Calculated properties

Task: estimate the RPBE//rev-vdW-DF2 result for the reaction Ru(dmpd)2* → Ru(CH3C(CH)CHC(CH2)CH3)(dmpd)* + H* on Ru(0001) precovered with 7.5 NH per nm² (1.59 nm² cell, dmpd: 2,4-dimethylpentadienyl) (remark: the barrier may be too high, as the path starts above the reactants' lowest state).
Answer: E_TS − E(gas-phase reactant) 2.84 eV

Task: estimate the RPBE//rev-vdW-DF2 result for the reaction Al(hfac)(CH3)2* → Al(CH3)2* + hfac* on Rh(111) (hfac: hexafluoroacetylacetonate) (remark: DFT didn't follow the whole path).
Answer: E_TS − E(gas-phase reactant) 1.16 eV

Q: What does r²SCAN+rVV10//rev-vdW-DF2 give for breakdown of HCOOH* into HCO* and OH* on an Mo(110) surface carrying a preadsorbed O layer of 10.7 atoms per nm² (1.12 nm² cell) (remark: the same calculation in rev-vdW-DF2 missed its lab check on clean surfaces' barriers; the layer has a lower arrangement that the search missed; the barrier may be far too high, as the path may not begin at the reactant's lowest pose; counts from the reactant's rearranged layer; the top may be too high, as its layer is in a higher form than the reactant's; any barrier to entering the layer is left out)?
A: The E_TS − E(gas-phase reactant) is -0.51 eV.